Q: What does HSE06 with r2SCAN's spin-orbit shift give for CaFI on GeH?
A: The calculated E$_g$(GeH) is 1.95 eV and the calculated E$_g$(CaFI) is 5.25 eV.

Q: What does a dielectric-dependent hybrid + SOC give for β-(In$_x$Ga$_{1-x}$)$_2$O$_3$ (x = 0.25)/β-Ga$_2$O$_3$, pseudomorphic on β-In$_{0.25}$Ga$_{1.75}$O$_3$(001) (remark: this method failed a lab check: barrier for holes)?
A: The ΔE$_v$ (β-In$_{0.5}$Ga$_{1.5}$O$_3$ relative to β-Ga$_2$O$_3$) is 0.00428 eV.

Q: What does r2SCAN+rVV10 give for P63/mmc Ru(0001) on Pnma BaCu2S2(001) (remark: this method failed a lab check: work of separation)?
A: The ideal work of separation is 2.71 J/m².

Task: estimate the r2SCAN+rVV10 result for F-43m InSb(110) on R-3 CaPtF6(01-12).
Answer: ideal work of separation 0.672 J/m², d$_{min}$ (film–substrate) 2.14 Å and interface dipole Δ -0.806 eV

Task: estimate the r2SCAN+rVV10 result for P63/mmc LaSeF(0001) on Pnma SrV2O6(100).
Answer: ideal work of separation 0.534 J/m², d$_{min}$ (film–substrate) 2.36 Å and interface dipole Δ -0.785 eV

Q: What does r2SCAN+rVV10 with HSE06 band edges give for a PtTe$_2$ contact to ML MoS$_2$ (remark: this method failed a lab check: a barrier's change between two contacts, against spectra)?
A: The electron barrier height is 0.346 eV and the hole barrier height is 1.73 eV.

Q: What does r2SCAN+rVV10 with HSE06 band edges give for Fm-3m LiBr(100) on Fm-3m BaO(100), fit 2?
A: The ΔE$_v$ (LiBr relative to BaO) is -1.76 eV and the ΔE$_c$ (LiBr relative to BaO) is 1.15 eV.

Q: What does r2SCAN+rVV10 give for an InSe(0001) [P6$_3$/mmc]/RbI(100) [Fm$\bar{3}$m] junction?
A: The ideal work of separation is 0.195 J/m², the d$_{min}$ (film–substrate) is 3.80 Å and the interface dipole Δ is 0.262 eV.

Task: estimate the HSE06 with r2SCAN's spin-orbit shift result for monolayer MoSi$_2$N$_4$ stacked on monolayer MoSSe.
Answer: calculated E$_g$(MoSSe) 1.94 eV and calculated E$_g$(MoSi$_2$N$_4$) 2.40 eV

Task: estimate the r2SCAN+rVV10 with HSE06 band edges result for the SmSI(0001) [R$\bar{3}$m]/NdOBr(001) [P4/nmm] heterointerface (remark: 4f levels left out).
Answer: ΔE$_v$ (SmSI relative to NdOBr) 0.936 eV and ΔE$_c$ (SmSI relative to NdOBr) -1.38 eV

Task: estimate the r2SCAN+rVV10 result for Pm-3m NiAl(110) on Amm2 BaTiO3(010).
Answer: d$_{min}$ (film–substrate) 1.81 Å and interface dipole Δ 1.25 eV

Q: What does r2SCAN+rVV10 with HSE06 band edges give for the Al$_4$C$_3$(0001) [R$\bar{3}$m]/NiPS$_3$(001) [C2/m] heterointerface?
A: The ΔE$_v$ (Al$_4$C$_3$ relative to NiPS$_3$) is 1.51 eV and the ΔE$_c$ (Al$_4$C$_3$ relative to NiPS$_3$) is 0.656 eV.

Task: estimate the r2SCAN+rVV10 result for a PbSe(111) [Fm$\bar{3}$m]/TlSbTe$_2$(0001) [R$\bar{3}$m] junction.
Answer: ideal work of separation 0.797 J/m², d$_{min}$ (film–substrate) 3.15 Å and interface dipole Δ 0.0310 eV

Task: estimate the r2SCAN+rVV10 with HSE06 band edges result for R-3m YOF(0001) on P-3m1 HfS2(0001).
Answer: ΔE$_v$ (YOF relative to HfS$_2$) -0.529 eV and ΔE$_c$ (YOF relative to HfS$_2$) 4.28 eV

Task: estimate the r2SCAN+rVV10 with HSE06 band edges result for the Na$_3$Sb(0001) [P6$_3$/mmc]/Y$_2$SiO$_5$(11$\bar{1}$) [C2/c] heterointerface, lattice match 2.
Answer: ΔE$_v$ (Na$_3$Sb relative to Y$_2$SiO$_5$) 4.08 eV and ΔE$_c$ (Na$_3$Sb relative to Y$_2$SiO$_5$) -1.59 eV

Q: What does r2SCAN+rVV10 with HSE06 band edges give for the MgS(100) [Fm$\bar{3}$m]/MgSiN$_2$(010) [Pna2$_1$] heterointerface?
A: The ΔE$_v$ (MgS relative to MgSiN$_2$) is 0.167 eV and the ΔE$_c$ (MgS relative to MgSiN$_2$) is -1.59 eV.

Q: What does r2SCAN+rVV10 with HSE06 band edges give for the CaMoO$_4$(001) [I4$_1$/a]/CaTe(100) [Fm$\bar{3}$m] heterointerface?
A: The ΔE$_v$ (CaMoO$_4$ relative to CaTe) is -4.09 eV and the ΔE$_c$ (CaMoO$_4$ relative to CaTe) is -1.29 eV.

Q: What does r2SCAN+rVV10 with HSE06 band edges give for P63/mmc C(0001) on I-42m Ag2ZnSnS4(110) (remark: this method failed a lab check: a barrier's change between two metals on one substrate)?
A: The electron barrier height is -0.117 eV and the hole barrier height is 1.44 eV.

Q: What does r2SCAN+rVV10 give for a MgSe(100) [Fm$\bar{3}$m]/CdCN$_2$(01$\bar{1}$2) [R$\bar{3}$m] junction?
A: The ideal work of separation is 0.579 J/m², the d$_{min}$ (film–substrate) is 2.23 Å and the interface dipole Δ is 1.02 eV.

Q: What does r2SCAN+rVV10 with HSE06 band edges give for F-43m GaP(110) on Cmcm Sr2Ta2O7(010)?
A: The ΔE$_v$ (GaP relative to Sr$_2$Ta$_2$O$_7$) is 3.26 eV and the ΔE$_c$ (GaP relative to Sr$_2$Ta$_2$O$_7$) is 1.11 eV.

Q: What does r2SCAN+rVV10 with HSE06 band edges give for the BaCu$_2$Se$_2$(001) [Pnma]/HgCdTe$_2$(112) [P$\bar{4}$m2] [zincblende (110)] heterointerface?
A: The ΔE$_v$ (BaCu$_2$Se$_2$ relative to HgCdTe$_2$) is 0.445 eV and the ΔE$_c$ (BaCu$_2$Se$_2$ relative to HgCdTe$_2$) is 1.70 eV.

Task: estimate the r2SCAN+rVV10 with HSE06 band edges result for the SrO(100) [Fm$\bar{3}$m]/SnS$_2$(0001) [P$\bar{3}$m1] heterointerface.
Answer: ΔE$_v$ (SrO relative to SnS$_2$) 0.971 eV and ΔE$_c$ (SrO relative to SnS$_2$) 3.46 eV

Q: What does r2SCAN+rVV10 give for a Hf(0001) [P6$_3$/mmc]/SrBiO$_3$(10$\bar{1}$) [P2$_1$/c] junction?
A: The d$_{min}$ (film–substrate) is 2.06 Å and the interface dipole Δ is 1.13 eV.

Task: estimate the r2SCAN+rVV10 result for an Al(111) [Fm$\bar{3}$m]/Bi$_2$Ir$_2$O$_7$(111) [Fd$\bar{3}$m] junction.
Answer: ideal work of separation 3.01 J/m², d$_{min}$ (film–substrate) 1.78 Å and Φ(Al) − Φ(Bi$_2$Ir$_2$O$_7$) -1.74 eV